Cs6NaPb5Br18 (P-1) / r2SCAN+rVV10 / density: 4.77 g/cm³ / energy above competing phases: 22 meV/atom / cohesive energy: 3.08 eV/atom / states at Fermi level: 0.20 per eV per atom
Nd4O5Se (P-3m1) / HSE06 (remark: 4f levels left out) / theoretical least direct gap: 3.65 eV
inverse spinel O4SnZn2 (Imma) / r2SCANh / theoretical least direct gap: 2.57 eV / theoretical band gap with spin-orbit coupling: 2.57 eV / density: 6.47 g/cm³ / energy above competing phases: 19 meV/atom [measured: O4SnZn2 (spinel, Fd-3m): density 6.393 g/cm³ (X-ray density)]
Al3Pt2 (P-3m1) / r2SCAN / volume: 16 Å³/atom
AgCl6Rb2Tb (Fm-3m) / r2SCAN+rVV10, harmonic / lowest optical phonon at Γ (negative if imaginary) by r2SCAN: -54 cm⁻¹ / highest phonon at Γ without the LO shift by r2SCAN: 317 cm⁻¹ / lowest phonon among the waves that double the cell (negative if imaginary) by r2SCAN: -53 cm⁻¹ / most imaginary phonon (negative, or 0 if there is none) by r2SCAN: -54 cm⁻¹ / top of the phonon spectrum by r2SCAN: 317 cm⁻¹
Zn2AlAsSe2 (C222) / r2SCAN / formation energy: -0.8 eV/atom
Cu4NaO16Rh8 (P-6m2) / r2SCAN (remark: the magnetic order is undecided) / largest atomic moment: 0.19 μB / magnetisation: 0.10 T / size of the spin polarisation at Fermi level: 78 % / lead of parallel spins over the best other order: 0.0 meV per magnetic atom
CaCu2O4 (Fmmm) / HSE06 / theoretical least direct gap: 2.65 eV
CdInF3 (P4/nmm), Na on Cd's site / a hydrogen-like model (on r2SCAN+rVV10's band mass) (remark: a hydrogen-like estimate) / dopant acceptor level above the valence-band top: 0.03 eV / defect's deepest level, from the nearer band edge: 0.03 eV
(110)-oriented MoNa2O4 surface (Fd-3m) / r2SCAN / surface energy: 0.6 J/m2
GaO4Sb (P2_12_12) / r2SCAN+rVV10 / shear modulus: 101 GPa / Young's modulus: 263 GPa
(111)-oriented Ge7HfSc2Te12 surface (C2/m) / r2SCAN+rVV10 / surface energy: 0.4 J/m2
(0001)-oriented Cu3Mg2Rh surface (R-3m) / r2SCAN (remark: on the Mg side of (0001), C next to Mg and Rh, H to Rh) / energy of CH4's fragments side by side in r2SCAN: 0.15 eV
Ba2F3LuO6Si2 (P4/mmm) / an estimate of Ce³⁺'s light (r2SCAN+U ΔSCF and a learned potential's force constants, scaled to measurement) / estimated energy of Ce³⁺'s 5d-4f emission: 3.29 eV
K2N2O5 (P-1) / HSE06 / theoretical band gap: 4.4 eV
Al5As3S2Se (Pmc2_1), Ge_As / r2SCAN+rVV10, against HSE06's band edges / defect's donor level, below the conduction-band bottom: 2.30 eV / defect's acceptor level, above the valence-band top: 0.84 eV / defect's deepest level, from the nearer band edge: 0.84 eV / peak energy of the acceptor's emission: 1.90 eV / defect's classical barrier to capture: 2.39 eV
FeGa3La4O12 (P-1) / r2SCAN / formation energy: -2.9 eV/atom
Ni26Pt5AuGe29Si2B (Pm) / r2SCAN / energy above competing phases: 40 meV/atom / states at Fermi level: 0.27 per eV per atom
(10-14)-oriented As2LuSc surface (R-3m), slab: large / the study of adsorption in BEEF-vdW (on RPBE's structures) / spread of the adsorption energy of O over BEEF-vdW's ensemble: 0.30 eV
BiIn3Te4 (I4/mmm) / r2SCAN+rVV10 / volume: 31 Å³/atom
brunogeierite (Fe2GeO4) / r2SCAN+U / overpotential of oxygen evolution: 0.59 V / free energy of the step from OH to O: 1.82 eV / free energy of adsorbed OH: 0.37 eV
Al6Co8NaSi2Sr2 (P4/mmm) / r2SCAN / density: 4.74 g/cm³ / energy above competing phases: 26 meV/atom / cohesive energy: 4.31 eV/atom / states at Fermi level: 0.31 per eV per atom
(110)-oriented Ga2N8SiSn2Zn3 surface (Pc) / r2SCAN (remark: may be polar) / surface energy: 1.6 J/m2
Cu2NiSi (Cmce) / r2SCAN / bulk modulus: 167 GPa